First-principles data

With revPBE, we obtain for a neutral Si-on-P antisite defect (SiP) in chalcopyrite MgP2Si (32-atom simulation cell, with respect to the elemental phases) (remark: doubtful: it includes the strain energy of another functional's geometry) a formation energy of 2.15 eV.
With GFN1-xTB (tight binding), we obtain for a neutral Ge-on-Sn antisite in Si4Ge3Sn [Cm] (32-atom cell) a calculated gap between filled and empty levels of 0.000 eV.
Calculations on the (0001) hexagonal close-packed Ru surface (12.7 Å thick layer) with MS2 (remark: doubtful: it includes the strain energy of another functional's geometry) yield a surface energy of 3.04 J/m².
Calculations on the neutral H interstitial (H_{i}) in C6Si5Sn [#156] (supercell size: 48 atoms) with DFT (LDA) yield a largest shift of a host atom of 0.262 Å.